DFT results

compound; symmetry; case; experiment; method; remark; calculated min. direct gap [eV]
Cs2RbF3; I4/mmm; -; -; PBE0@PBE; -; 8.162
YScN2; P4/mmm; -; -; PBE; doubtful: the gap is so narrow that the bands may be crossed or inverted; 0.067
ordered Na0.75Li0.25S; No. 164; -; -; GW (G0W0 from PBE); -; 2.934
CdMgSSe; No. 156; biaxially strained by +0.75% in the (0001) plane; -; WC; -; 1.462
ordered Sn0.75Si0.25O2; No. 148; +2% [11-20] uniaxial strain; -; PBE; -; 0.930
ordered Sn0.5Ge0.5O2; No. 65; +1.5% [100] uniaxial strain; -; PW91; -; 0.898
ordered Hf0.5Zr0.5O2; No. 7; 4.5 GPa; -; HSEsol; -; 5.396
PtSe8SnZr2; -; free-standing 2D crystal; -; HSE06@PBE; -; 0.927
HfKLaO6Ti; No. 216; 2 GPa; -; HSE03; -; 3.609
AlB2N3; No. 186; +1% equibiaxial strain in (0001), other strain components zero; -; GW (G0W0 from PBEsol); -; 6.798
Al3AsSb2; No. 119; -; -; HSE06@PBE; -; 1.532
Ba2SbI; P3m1; -; -; GW (G0W0 from PBE); -; 2.415
ZnSnO3; R3c; -; band gap 3.4 eV; r2SCAN; -; 2.000
Mg2AsCl; R3m; +0.75% uniaxial strain along [0001]; -; TASK; -; 1.974
Ge2SeSn2Te3; No. 8; +1.6% [001] uniaxial strain; -; HSE06@PBE; -; 0.667
InGa5P6; P3m1; -; -; PBE0@PBE; -; 2.358